DFT results

rev-vdW-DF2 gives h-boron nitride (-1.5% biaxial strain parallel to (0001), zero out-of-plane strain) a mean NN distance of 1.427 Å, a minimum first-shell distance around N of 1.427 Å and a maximum first-shell bond length around nitrogen of 1.427 Å.
PET-MAD-S 1.6 (machine-learned potential) predicts that TaVN₂ (tantalum vanadium nitride) (P-6m2) (biaxial ε∥ = -2.4%, (10-10) plane) has a V/N of 9.4 A^3/atom.